Simulation summary

[PBE0-D3(BJ)/SMD//B3LYP-D4] oxidative attack of H2O2 on the Ge–Si bond of the Ge(SiH3)2F–SiH3 cluster model of SiGe in water, with 3 extra water molecules treated explicitly, 1 mol L⁻¹ etchant, oxidation via a multistep mechanism (remark: this method missed its lab check; ωB97M-V's barriers for Ge and SiGe are far above those from measured etch rates): Gibbs energy barrier at 25 °C (largest rise from the reactants or any minimum reached first) = 96.0 kJ/mol, log10 of the Eyring rate per bond in s⁻¹ (25 °C, 1 mol/L of etchant) = -4.0
[r2SCAN+rVV10] α-cristobalite SiO2(101) with 4.9 single Si-OH groups per nm², reaction O-ZrCl3* + H2O → O-ZrCl2(OH)* + HCl (co-reactant's ligand exchange; following O-H* + ZrCl4 → O-ZrCl3* + HCl; the grafted Zr is bonded to one O and one OH of the surface), slab model with a 1.63 nm² lateral cell (remark: this method missed its lab check on barriers): activation barrier (from the adsorbed state) = 1.02 eV, transition-state energy (relative to the separated reactants) = 0.00 eV, reverse barrier (from the adsorbed products) = 0.01 eV, overall barrier (largest rise from any state to a later one, desorption included) = 1.32 eV
[DFT-r2SCAN] aluminum nitride (F-43m, #216), 1/2[1-10](111) slip, shuffle-type slip plane (remark: not checked against measurements): unstable stacking fault energy (relaxed only along the normal) = 2695 mJ/m², fraction of the slip at the energy's maximum (relaxed only along the normal) = 0.5, greatest restoring stress (relaxed only along the normal) = 28.11 GPa
[r2SCAN on r2SCAN+rVV10 geometries] a free-standing (011) film of 8 cation layers cut from polar orthorhombic (Pca21) Hf0.5Zr0.5O2, polar axis c, Hf and Zr in alternate planes, with 1 HF taken up on each face per 37 Å² cell (remark: not checked against measurements; it may have no barrier to the lower form; sensitive to the arrangement of H; only metastable): vacuum level at the polarization's positive face minus that at its negative face = -1.93 eV
[ωB97M-V//ωB97X-D3(BJ)] gaseous TiBr3⁻, triplet, anion of: titanium tribromide (remark: the singlet is spin-contaminated, so the true gap is probably about twice this): electronic energy of the singlet relative to the triplet = 0.31 eV
[r2SCAN+rVV10//rev-vdW-DF2] reaction Sc(acac)3* + H* → Sc(acac)2* + Hacac* on Al/Sc-terminated Al3Sc(111), Hacac: acetylacetone (enol), acac: acetylacetonate (remark: the same calculation in rev-vdW-DF2 missed its lab check; DFT didn't follow the whole path): activation barrier from the separately adsorbed reactants = 2.11 eV
[DFT-PBEsol] Ruddlesden-Popper Sr2TiO4 with 1 Sr replaced by Pb per 4 formula units, stress-free, space group Cm, the ideal Ruddlesden-Popper cell's axes a ≤ b, single domain at 0 K and fixed strain (remark: the same calculation in r2SCAN+rVV10 missed its lab check; the cell is polar, so this may be a frozen ferroelectric's response): mean static permittivity = 69.4, static permittivity along a = 103, static permittivity along b = 82.0, static permittivity along c = 23.6
[DFT-r2SCAN] amorphous 1:2:1 indium-gallium-zinc oxide, O atom (bonded to 2 Ga and 2 Zn; 3.35 Å from the defect) at an O vacancy holding one H (charge -1; as H on metal; the missing O was bonded to 3 Ga; nearest metals In at 1.6 Å, Zn at 1.7 Å, In at 2.6 Å, Ga at 2.7 Å and Zn at 3.9 Å) (remark: such values missed their lab check; a learned potential made the glass; metals trap two of the electrons, and in HSE06 such forms are almost never as stable as charge +1; the sign means little, as η is near 1): quadrupole coupling C_Q of ¹⁷O = -4.11 MHz, field-gradient asymmetry η = 0.91
[HSE06+rVV10 on r2SCAN+rVV10 geometries] single Au atom on free-standing graphene with a V4 pore formed by removing a C atom together with its three nearest neighbours, 6 rim atoms each capped by one H (remark: the same calculation in r2SCAN+rVV10 missed its lab check; the highest hop lies on one face, not in the crossing): energy relative to the free atom (at the transition state for passing through) = 0.28 eV, energy relative to an adatom on the pristine sheet (at the transition state for passing through) = 0.59 eV
[DFT-r2SCAN] gold (Fm-3m, #225), pure shear stress on the (111) plane in the [-1-12] direction (remark: past the first instability in r2SCAN): strain energy (at 10.5% shear strain) = 9.3 meV/atom, strain energy (at 12.2% shear strain) = 12.4 meV/atom, strain energy (at 14% shear strain) = 15.6 meV/atom, strain energy (at 15.7% shear strain) = 18.7 meV/atom, strain energy (at 17.5% shear strain) = 22.1 meV/atom, strain energy (at 21% shear strain) = 28.2 meV/atom
[DD-PBE0 on HSE06 geometries] anatase titania (I41/amd, #141), point defect Fe(Ti), charge +1, spin 3/2, about D2d symmetry, nucleus: Ti with 6 O at 1.91 to 2.01 Å, 3.8 Å from the atom with the most spin, mean of 4 alike (remark: not checked against measurements; a lower, rearranged state exists): quadrupole coupling eQVzz/h of ⁴⁷Ti = 16.5 MHz
[LAK + Landauer transport] Sn at the Σ9 (114)[1-10] symmetric tilt grain boundary in bcc Mo, substituting for Mo, 2.37 solute atoms per nm² (remark: the same calculation in r2SCAN missed its lab check on pure metals' clean boundaries; may not be converged): specific resistance added to the clean boundary's = 0.029 fΩ m², specific resistance = 0.988 fΩ m², mean electron reflection probability = 53.9 %, Landauer conductance per area = 0.5456 ×10¹⁵ S/m²
[RPBE on r2SCAN+rVV10 geometries] a shorted capacitor of polar (Pca21) Hf0.5Zr0.5O2 (001) between W(110) electrodes, 8 cation planes thick, ordered alloy, bcc W strained to fit the film, abrupt single-domain model, polarization counted from cubic fluorite, with 1/2 O added and 1/2 H added for each outermost cation at its top interface, polarized away from the top interface (remark: not checked against measurements): shift of the top interface's electron barrier from the stoichiometric interface's = 0.02 eV
[r2SCAN+rVV10] B and Y co-doped wurtzite AlN (12.5% and 12.5% of cation sites, respectively), cell and ions relaxed to zero stress, single Al36B6Y6N48 SQS cell: mean Born effective charge of N (perpendicular to c) = -2.64 e, mean Born effective charge of N (along c) = -2.77 e
[DFT-HSE06] 3R-MoS2 (R3m), Sn on Mo's site: transition level above valence band (0/-1) = 0.23 eV, transition level below conduction band (0/-1) = 1.10 eV, transition level above valence band (-1/-2) = 0.77 eV, transition level below conduction band (-1/-2) = 0.56 eV
[ωB97M-V//ωB97X-D3(BJ)] gaseous Nb(NH2)3, name: triamidoniobium: Nb 4d share of the orbital emptied by vertical ionization = 80 %, N 2p share of the orbital emptied by vertical ionization = 6 %, Nb 5s share of the orbital emptied by vertical ionization = 6 %, H 1s share of the orbital emptied by vertical ionization = 5 %, root-mean-square radius of the orbital emptied by vertical ionization = 1.4 Å
[r2SCAN-D4//PBE0-D3(BJ)] the gas-phase reaction AuCl(PF3) → AuCl + PF3 (remark: this method missed its lab check): bond dissociation enthalpy at 298 K = 252.7 kJ/mol
[PBEsol + Boltzmann transport with electron-phonon scattering] MgNi2Sn (Fm-3m, #225) (remark: the same calculation in r2SCAN missed its lab check): phonon-limited resistivity at 295 K = 8.12 μΩ cm, electron mean free path at 295 K, as ρλ over the phonon-limited resistivity = 10.0 nm
[HISS] oxygen vacancy with incorporated nitrogen near the interface between amorphous SiO2 and the amorphous InGaZnO4 beneath it, depth in a-InGaZnO4 = 6.4 Å, relative to interface 1 (remark: one site in one model; not checked against measurements): binding energy (positive if bound) relative to a free N atom (charge 0 before and after) = 4.13 eV, binding energy (positive if bound) relative to a free N atom (Fermi level at the CBM of amorphous InGaZnO4) = 5.23 eV
[r2SCAN ΔSCF on HSE06 geometries] SiO2 on diamond(111), O atom (bonded to 1 C at 1.41 Å and 1 Si at 1.61 Å with an angle of 115°; 0.7 Å into the amorphous SiO2 from the interface) in a stack (remark: atoms' shifts narrowly missed their lab check; one small model of the interface): core-level O 1s binding-energy shift (relative to the mean line inside the amorphous SiO2) = -1.44 eV
[PBEsol ΔSCF on r2SCAN+rVV10 geometries] β-Si3N4(0001) surface with 6.0 NH2 and 6.0 NH groups per nm², C atom (in C5H13O2Si; bonded to 3 H and O; 3.2 Å above the adsorbate-free surface's top heavy atom) of the adsorbed product of the step N-H* + Si(nPr)(OMe)3 → N-Si(nPr)(OMe)2* + MeOH, 0.67 nm⁻² coverage (remark: not checked against measurements; the product may have lower forms): core-level C 1s binding-energy shift (relative to C bonded to 3 H and O in gaseous Si(nPr)(OMe)3) = -1.13 eV
[DFT-r2SCAN] a-InGaZnO4 cooled at a rate of 270 × 10¹² K/s, O atom (bonded to 1 In, 1 Ga and 1 Zn; to 2 In, 1 Ga and 1 Zn without the defect; 3.02 Å from the defect) at an O vacancy holding one H (charge +1; as H on metal; the missing O was bonded to 1 In and 3 Zn; nearest metals Zn at 1.9 Å, Zn at 2.3 Å, In at 2.6 Å, Zn at 2.9 Å and Ga at 3.2 Å) (remark: such values missed their lab check; a learned potential made the glass; includes a lasting rearrangement of the glass): quadrupole coupling C_Q of ¹⁷O = 2.93 MHz, field-gradient asymmetry η = 0.61
[DFT-HSE06] monoclinic hafnium dioxide (P21/c, #14), point defect W(i): distance from the W atom to its nearest neighbour, O (charge +6) = 1.86 Å, distance from the W atom to its nearest neighbour, O (charge +5) = 1.90 Å, distance from the W atom to its nearest neighbour, O (charge +4) = 1.86 Å, distance from the W atom to its nearest neighbour, O (charge +3) = 2.03 Å, distance from the W atom to its nearest neighbour, O (charge +2) = 2.05 Å, distance from the W atom to its nearest neighbour, O (charge +1) = 2.09 Å
[r2SCAN-D4//ωB97X-D3(BJ)] Cl atom loss from gaseous CrO2Cl2 to form CrO2Cl (remark: not checked against measurements; the double hybrid and the other functionals disagree): bond dissociation energy at 0 K = 3.41 eV